Calculated properties

WCs2OF6 [Cm, no. 8] was studied in HSE06, where its magnetic moment equals 0.00 μB per atom.